Computed values

compound  case  theory  remark  IR intensity per cell with the field normal to the surface [km/mol]
amorphous SiO2 with a surface OH density of 4.1 nm⁻²  band of the Si-O stretch of OH bonded to Si (mixed with the motion of the slab's own bonds; the higher in wavenumber of 2 such; one mode per cell) at the reacting site before the step O-H* + O-HfCl3* → (O)2HfCl2* + HCl (earlier: HfCl4 binds at O-H and loses Cl as HCl), 1.5 nm² surface cell  rev-vdW-DF2  not checked against measurements; one small patch, and a learned potential made the glass  10
(2×1)-reconstructed Si(100) surface with each dimer capped by one OH and one H and all OH on the same side of the row  band of the bend of OH bonded to Si (2 modes per cell) at the reacting site before the step O-H* + MoO2Cl2 → O-MoO2Cl* + HCl, 1.2 nm² surface cell  rev-vdW-DF2  not checked against measurements  64